crystal & symmetry & system & theory & electronic density of states near the Fermi level (within about 0.2 eV) [states/eV per atom] \\
\hline
PtPdGe$_2$(010) surface & Pmn2$_1$, no. 31 & 11.4 Å film & DFT (PBEsol) & 0.320 \\
aluminum(110) surface & Fm$\bar{3}$m, no. 225 & 11.4 Å film & DFT (r2SCAN) & 0.433 \\